amorphous In-Ga-O with In:Ga = 3:1, In atom (bonded to 6 O; to 7 O without the defect; 3.95 Å from the defect) at interstitial H (charge +1; as a hydroxyl; nearest metals In at 2.5 Å, In at 2.7 Å, In at 2.7 Å, Ga at 2.8 Å and Ga at 2.9 Å); HSE06 on r2SCAN geometries (remark: such values missed their lab check, which had only other elements; a learned potential made the glass; includes a lasting rearrangement of the glass); ¹¹⁵In quadrupole coupling C_Q (eQV_zz/h) -166 MHz
a single Cu adatom on Ru(0001) with Ta in a quarter of its top layer; transition-state theory on PBEsol with r2SCAN+rVV10's prefactor (remark: not checked against measurements; the added element's arrangement is assumed); jump rate per path along the easiest diffusion direction at 25 °C 1.7e+06 s⁻¹; jump rate per path along the easiest diffusion direction at 100 °C 2.8e+07 s⁻¹; jump rate per path along the easiest diffusion direction at 250 °C 6.9e+08 s⁻¹; jump rate per path along the easiest diffusion direction at 400 °C 4e+09 s⁻¹
perovskite CaHfO3, (111) film at +2% biaxial strain, space group P21/c; DD-PBE0 on r2SCAN+rVV10 geometries (remark: not checked against measurements); calculated band-gap energy 6.6 eV
adsorbate-free monoclinic HfO<sub>2</sub>(001) surface, ordered monolayer of the carboxylic acid C11H5F17O2 (R-COOH → RCOO* + H*, R = 1H,1H,2H,2H-perfluorodecyl, H* on a surface anion), 3.79 molecules per nm², 1 per cell; rev-vdW-DF2 (remark: this kind of calculation missed its lab check; such tilts were far too large; includes a rearrangement of the surface); tilt angle of the tails relative to the surface normal 19 deg
H-terminated Si(110) (one H per top-layer Si atom), reaction Si-H* + Si2H6 → Si-SiH2(SiH3)* + H2, 1.25 nm² cell; optB88-vdW//r2SCAN+rVV10 (remark: r2SCAN+rVV10 missed its lab check on barriers); reaction barrier from the adsorbed state 2.59 eV; apparent barrier (transition state vs. separated reactants) 2.25 eV
Au adatom on a freestanding 1T-phase HfSe<sub>2</sub> monolayer; dielectric-dependent range-separated hybrid r2SCAN; charge state with the lowest formation energy at midgap E<sub>F</sub> 1 e; most positive thermodynamically stable charge 1 e; lowest accessible stable charge state q -1 e
Br-covered Mo(110) at a coverage of 1.2 Br atoms/nm², starting from the clean surface, reaction Br(g) → Br(surface), 0.84 nm² cell; rev-vdW-DF2//r2SCAN+rVV10 (remark: r2SCAN+rVV10 missed its lab check); mean reaction energy between zero coverage and this coverage -4.06 eV
Ru_Si in IrSi(011) (Si termination, depth 1.5 Å), axes b < a < c; RPBE on rescaled rev-vdW-DF2 geometries (remark: the same calculation in rev-vdW-DF2 missed its lab check on pure metals; a whole plane shifted sideways, so it may depend on the slab's size; reference state: a whole plane shifted sideways, so it may depend on the slab's size); segregation energy relative to the equivalent site 4.5 Å below the surface (negative if this site is favored) -0.35 eV
gas-phase reaction Co(MeCp)(CO)2 → Co(MeCp)(CO) + CO; ωB97M(2)//PBE0-D3(BJ) (remark: this method missed its lab check; far from the other functionals); bond dissociation enthalpy at 298 K 305.5 kJ mol⁻¹
Mn(CO)5H in the solid state, crystal of discrete molecules packed in C2/c, 4 f.u. in the primitive cell; rev-vdW-DF2 (remark: this method missed its lab check on differences between like compounds); zero-point energy change on sublimation -2.5 kJ mol⁻¹
substrate-free alpha-Ga<sub>2</sub>O<sub>3</sub> film (R-3c corundum) with (0001) orientation and 4 layers of cations, indexed on a 5.0 × 5.0 × 13.4 Å cell, bare; r2SCAN+rVV10 (remark: not checked against measurements); ⟨d<sub>bond</sub>⟩ in cation layer 1 from the surface (both faces averaged) 1.889 Å; ⟨d<sub>bond</sub>⟩ in cation layer 2 from the surface (both faces averaged) 1.993 Å
gaseous zinc dichloride (ZnCl2), Cl atom (bonded to Zn; one of 2 alike), isolated molecule; r2SCAN on r2SCAN+rVV10 geometries; Bader effective charge of chlorine in the ground state -0.53 e; q<sub>Bader</sub>(Cl) with the core hole (hole charge included) 0.17 e
rutile-phase TiO<sub>2</sub>, (101) film strained 50% of the way to the lattice of MoO2, space group P1, the ideal rutile cell's axes; r2SCAN+rVV10 (remark: this method missed its lab check; its symmetry isn't settled; r2SCAN+rVV10 missed a lab check of how strain shifts anatase's soft mode; undoped rutile TiO2 comes out much too soft); soft-mode wavenumber along a 95 cm-1; b-axis soft-mode frequency 83 cm-1; polar soft-mode frequency ω<sub>SM</sub> along c 95 cm-1; soft-mode share of the a-axis lattice permittivity 0.25; relative weight of the soft mode in the phonon part of the permittivity (E ∥ b) 0.15; ratio of the soft-mode dielectric strength to the ionic permittivity along c 0.29
the gas-phase dissociative electron attachment e⁻ + SiCl(NMe2)3 → Si(NMe2)3 + Cl⁻; r2SCAN-D4//ωB97X-D3(BJ) (remark: not checked against measurements); E<sub>th</sub> (thermochemical, 0 K) 1.37 eV
titanium tin carbide MAX phase; PBEsol (remark: not checked against measurements); resistivity–mean free path product for transport along a, constant-λ approximation 10.6 ×10⁻¹⁶ Ω m²; (ρ₀λ)_c, constant mean free path 25.6 ×10⁻¹⁶ Ω m²; (ρ₀λ)_avg, average over transport directions, constant mean free path 13.2 ×10⁻¹⁶ Ω m²
the gas-phase ion-pair formation e⁻ + HfF2(NMe2) → HfF2⁺ + NMe2⁻ + e⁻; ωB97M-V//ωB97X-D3(BJ) (remark: not checked against measurements); E<sub>th</sub> (thermochemical, 0 K) 11.11 eV
B in place of Hf at the 180° domain wall on (010) in polar orthorhombic (Pca21) Hf0.5Zr0.5O2, with the tetragonal pattern reversed and the polar layers in register, which is locally Pbca, cations ordered in planes that alternate along c, charge -1, defect at (0, 0, 0) of the non-polar parent's cell, one defect per 53 Å² of wall, wall moving with oxygen crossing the cation plane; r2SCAN+rVV10 (remark: not checked against measurements); domain-wall motion barrier without the defect, for the same wall area 0.743 eV
gas-phase abstraction Si(CH3)3(N(CH3)2) + H → Si(CH2)(CH3)2(N(CH3)2) + H2; transition-state theory with Eckart tunneling on r2SCAN-D4//ωB97X-D3(BJ); log10 of the high-pressure-limit rate constant (cm³ molecule⁻¹ s⁻¹) at 100 °C -11.7; log10 of the high-pressure-limit rate constant (cm³ molecule⁻¹ s⁻¹) at 200 °C -11.5; log10 of the high-pressure-limit rate constant (cm³ molecule⁻¹ s⁻¹) at 300 °C -11.4; log10 of the high-pressure-limit rate constant (cm³ molecule⁻¹ s⁻¹) at 400 °C -11.3
gas-phase abstraction Cu(acac)2 + H → Cu(CH3C(O)CHC(CH2)O)(acac) + H2, acac: acetylacetonate; ωB97X-D3(BJ); C–H interatomic distance for the bond that reacts in the first reactant 1.10 Å; Mayer's bond order for the reacting carbon-hydrogen bond in the first-listed reactant 0.95; Hirshfeld stockholder charge of the first reactant's copper atom 0.65 e; Hirshfeld partial charge on C at the reaction center of the first reactant -0.11 e
neon–phosphorus neutral-atom pair in isolation, lowest electronic state found, relative to the separate atoms; scalar-relativistic MP2 (remark: not checked against measurements); energy relative to the separated atoms at R = 1.4 Å 7.167 eV; energy relative to the separated atoms at R = 1.5 Å 5.486 eV; energy relative to the separated atoms at R = 1.6 Å 4.382 eV; energy relative to the separated atoms at R = 1.8 Å 2.990 eV; energy relative to the separated atoms at R = 2 Å 1.663 eV; energy relative to the separated atoms at R = 2.2 Å 0.894 eV
low-density a-InGaZnO<sub>4</sub> (ρ = 5.53 g/cm³), O atom (neighbours Ga at 1.81 Å (which has 4 O), Ga at 1.83 Å (4 O), In at 2.26 Å (3 O); 2.77 Å from the defect) at an O vacancy holding one H (charge -1; as H on metal; the missing O was bonded to 4 In; nearest metals In at 1.9 Å, In at 2.0 Å, In at 2.5 Å, In at 2.7 Å and Ga at 3.6 Å); r2SCAN ΔSCF (remark: not checked against measurements; a learned potential made the glass; metals trap two of the electrons, and in HSE06 such forms are almost never as stable as charge +1; includes a lasting rearrangement of the glass; without the cell's charged background, about 0.2 eV higher per unit of positive charge); O 1s core-level binding energy shift relative to the O average in the defect-free film 0.12 eV
gaseous As(SiH3)3, name: tris(silyl)arsine; binary-encounter-Bethe (BEB) theory on Hartree-Fock orbitals with an ωB97M-V threshold (remark: not checked against measurements); ionization rate constant K<sub>iz</sub> for Maxwellian electrons at T<sub>e</sub> = 2 eV 5.8e-16 m³/s; ionization rate constant K<sub>iz</sub> for Maxwellian electrons at T<sub>e</sub> = 3 eV 4.6e-15 m³/s; ionization rate constant K<sub>iz</sub> for Maxwellian electrons at T<sub>e</sub> = 5 eV 2.8e-14 m³/s; ionization rate constant K<sub>iz</sub> for Maxwellian electrons at T<sub>e</sub> = 10 eV 1.4e-13 m³/s
GaAs(110), with one OH on each top Ga and one H on each top As, etch step *Ga + *AsH2 + HF(g) → *Ga-F + AsH3(g) (HF turning AsH2 into AsH3; once the site has reacted with 1 HF), 1.35 nm² cell; ωB97M-V//r2SCAN+rVV10 (remark: not checked against measurements; a surface atom is also pulled from its site; includes a rearrangement after desorption; the surface is metastable, as it has a lower form); energy change on desorption of the gaseous product -0.38 eV
amorphous In-Ga-Zn oxide (In:Ga:Zn = 3:1:2), Ga atom (bonded to 4 O; to 5 O without the defect; 2.29 Å from the defect) at an O vacancy (charge 0; the missing O was bonded to 2 In and 1 Ga; nearest metals In at 1.7 Å, In at 1.9 Å, Ga at 2.3 Å, In at 3.3 Å and In at 3.7 Å); r2SCAN (remark: not checked against measurements; a learned potential made the glass; it may ionize in a larger cell; with the core hole its sign may differ); initial-state ΔBE(Ga 1s) vs. the Ga mean in the defect-free film 0.04 eV; Ga 1s binding energy shift in the initial-state approximation, relative to the same atom without the defect 0.23 eV